First-principles data

- TiSiC2 in R3m, No. 160: PET-OMat-S (machine-learned potential) (remark: without LO-TO splitting) maximum zone-center phonon frequency (no LO-TO splitting) 733 1/cm
- MoP2 in C2/m, No. 12, fixed NbP2 cell: GGA-PBEsol (remark: without LO-TO splitting) maximum zone-center phonon frequency (no LO-TO splitting) 375 1/cm
- MoNa3O3F3 in R3, No. 146, -4.5% biaxial strain in (0001), no Poisson relaxation: r²SCAN (remark: without LO-TO splitting) maximum zone-center phonon frequency (no LO-TO splitting) 950 1/cm
- SnGe5 in Imm2, No. 44, +1.5% (010) biaxial strain: PET-MAD-S 1.6 (machine-learned potential) (remark: without LO-TO splitting) maximum zone-center phonon frequency (no LO-TO splitting) 272 1/cm
- Ga2In5P7 in I-4m2, No. 119: PET-OMAD-S (machine-learned potential) (remark: without LO-TO splitting) maximum zone-center phonon frequency (no LO-TO splitting) 344 1/cm
- HgZn6Se3Te4 in R3m, No. 160: r²SCAN (remark: without LO-TO splitting) maximum zone-center phonon frequency (no LO-TO splitting) 228 1/cm
- Pd2Ag2Al in I4/mmm: GGA-PBEsol (remark: without LO-TO splitting) maximum zone-center phonon frequency (no LO-TO splitting) 337 1/cm
- Ba3S2Se in P-3m1, No. 164: GGA-PBEsol (remark: without LO-TO splitting) maximum zone-center phonon frequency (no LO-TO splitting) 228 1/cm